With r2SCAN meta-GGA, we obtain for the (100) surface of SrAgSF (P4/nmm) (4.0 Å film) an electron affinity χ of 3.17 eV.